Simulation summary

MACE-MPA-0 (machine-learned potential) run on NiCu2Si (I4/mmm) finished: bulk modulus B = 166 GPa
vdW-DF2 run on ScAgAlSn (Pmmm) (remark: without LO-TO splitting) finished: ω_max(Γ) = 214 1/cm
AM05 run on Al4GaAs5 (Imm2) (remark: doubtful) finished: average electron effective mass = 0.32 m₀
PET-OMat-S+D3(BJ) (machine-learned potential) run on Al2PAs (R3m), +1.5% (0001) biaxial strain finished: mean atomic volume = 22 A^3/atom
revTPSS run on InGa2Al2As5 (I-4m2), under uniaxial strain of +3% in the [110] direction finished: calculated energy gap = 0.6 eV
MACE-MPA-0 (machine-learned potential) run on La2YTl3S3TeSe2 (P1) finished: transverse acoustic velocity v_T in polycrystalline form = 1.607 km/s, Debye temperature derived from elastic moduli = 169.2 K
HSE06 run on Hf2CuSn (P4/mmm) finished: elastic constant C13 = 97.63 GPa, elastic constant C33 = 164.3 GPa, elastic constant C44 = 84.24 GPa, ν_H = 0.322, longitudinal acoustic velocity (polycrystalline average) = 3.928 km/s, transverse acoustic velocity v_T in polycrystalline form = 2.012 km/s
PBEsol run on BaCaMg6La4 (I4/mmm) finished: D(E) averaged from about 0.4 eV below to about 0.4 eV above E_F = 0.981 states/eV per atom, arithmetic mean of the Voigt and Reuss shear moduli = 18.37 GPa, Hill Young's modulus E_H = 45.70 GPa, highest zone-center phonon frequency of the computed cell = 202.2 1/cm, mixing energy relative to BaMg3La2 and CaMg3La2 in the P4/mmm structure = 4.591 meV/atom, ν_H = 0.244